DFT results

rhombohedral Al7As4Sb3 (R3m), (0001) in-plane biaxial strain of +1%
functional: DFT (PBE)
(0001) out-of-plane strain: -0.486 %

trigonal hafnium oxide (Hf6O) (P-31c), (0001) in-plane biaxial strain of -1%
functional: r2SCAN meta-GGA
(0001) out-of-plane strain: 0.562 %

delta-molybdenum mononitride (P63mc), (0001) in-plane biaxial strain of +2%
functional: DFT (PBE)
(0001) out-of-plane strain: -1.213 %

hexagonal tungsten molybdenum carbide (WMoC2) (P63/mmc), (0001) in-plane biaxial strain of -1.5%
functional: DFT (PBEsol)
(0001) out-of-plane strain: 0.680 %

hexagonal zirconium mononitride (P63/mmc), (0001) in-plane biaxial strain of -0.5%
functional: DFT (PBE)
(0001) out-of-plane strain: 0.228 %

rhombohedral scandium indium gallium oxide (ScInGa2O6) (R3), (0001) in-plane biaxial strain of +1%
functional: DFT (PBE)
(0001) out-of-plane strain: -0.810 %

Sn2S3Te (P3m1), -2.4% biaxial strain in the (0001) plane
functional: PBE+D3(BJ)
(0001) out-of-plane strain: 2.213 %

trigonal Hf2V intermetallic (P-3m1), (0001) in-plane biaxial strain of +2%
functional: DFT (PBE)
(0001) out-of-plane strain: -1.698 %

hexagonal lanthanum silver oxide (LaAgO2) (P-6m2), (0001) in-plane biaxial strain of -4.5%
functional: DFT (PBE)
(0001) out-of-plane strain: 3.326 %

trigonal Na2BaMgP2O8 (P-3), (0001) in-plane biaxial strain of -1.5%
functional: DFT (PBE)
(0001) out-of-plane strain: 1.122 %

trigonal indium gallium selenide (InGa7Se8) (P3m1), (0001) in-plane biaxial strain of -4.5%
functional: PBE+D3(BJ)
(0001) out-of-plane strain: 2.722 %

MgZnSe2 (P63mc), +3.6% biaxial strain in the (0001) plane
functional: DFT-LDA
(0001) out-of-plane strain: -2.831 %

BiFeO3 (R3c), -1.5% biaxial strain in the (0001) plane
functional: DFT (PBEsol)
remark: not the ground state
(0001) out-of-plane strain: 1.558 %

rhombohedral iron(III) oxide (R-3c), (0001) in-plane biaxial strain of -1%
functional: DFT (PBEsol)
(0001) out-of-plane strain: 1.242 %

In6AsSb5 (P3m1), +2% biaxial strain in the (0001) plane
functional: r2SCAN meta-GGA
(0001) out-of-plane strain: -1.251 %

trigonal calcium cadmium zinc antimonide (CaCdZnSb2) (P3m1), (0001) in-plane biaxial strain of -1%
functional: DFT (PBEsol)
(0001) out-of-plane strain: 0.794 %

GaB5N5P (P3m1), +2.4% biaxial strain in the (0001) plane
functional: DFT (PBE)
(0001) out-of-plane strain: -0.504 %

V2CSi (R-3m), +2.25% biaxial strain in the (0001) plane
functional: DFT (PBEsol)
(0001) out-of-plane strain: -1.825 %

trigonal Pt4SSe4Te3 (P3m1), (0001) in-plane biaxial strain of -0.75%
functional: PBE+D3(BJ)
(0001) out-of-plane strain: 0.967 %

14H-silicon carbide, (0001) in-plane biaxial strain of -2.4%
functional: DFT (PBEsol)
(0001) out-of-plane strain: 0.565 %

1T-hafnium diselenide, (0001) in-plane biaxial strain of -1.5%
functional: PBE+D3(BJ)
(0001) out-of-plane strain: 0.548 %

rhombohedral PdIr intermetallic (R-3m), (0001) in-plane biaxial strain of +2.4%
functional: DFT (PBEsol)
(0001) out-of-plane strain: -1.602 %

TaNb2C3 (P-6m2), +1.2% biaxial strain in the (0001) plane
functional: DFT (PBEsol)
(0001) out-of-plane strain: -0.342 %

2H-tin(IV) sulfide, (0001) in-plane biaxial strain of +0.5%
functional: PBE+D3(BJ)
(0001) out-of-plane strain: -0.477 %

trigonal Ga4TeSeS2 (P3m1), (0001) in-plane biaxial strain of -1.6%
functional: PBE+D3(BJ)
(0001) out-of-plane strain: 0.911 %

K6ZnTe4 (P63mc), +2% biaxial strain in the (0001) plane
functional: DFT (PBE)
(0001) out-of-plane strain: -2.174 %

Ta3Nb3Pb2 (R32), +2.4% biaxial strain in the (0001) plane
functional: DFT (PBE)
(0001) out-of-plane strain: -2.961 %

rhombohedral Cd2PI (R3m), (0001) in-plane biaxial strain of -1.5%
functional: PBE+D3(BJ)
(0001) out-of-plane strain: 0.887 %

Mo6PbS8 Chevrel phase, (0001) in-plane biaxial strain of +3%
functional: DFT (PBEsol)
(0001) out-of-plane strain: -1.269 %

LaAl2Ge2 (P-3m1), -1.5% biaxial strain in the (0001) plane
functional: DFT (PBEsol)
(0001) out-of-plane strain: 1.375 %

Cd2SeTe (P3m1), +1.5% biaxial strain in the (0001) plane
functional: DFT (PBEsol)
(0001) out-of-plane strain: -1.260 %

alpha-Ti (P63/mmc), -1.6% biaxial strain in the (0001) plane
functional: DFT (PBE)
(0001) out-of-plane strain: 1.260 %